- Ta₂NbSi₆ [C222], (001) surface plane, film thickness 19.7 Å: PET-MAD-S 1.6 (machine-learned potential) surface energy σ 2.36 J/m^2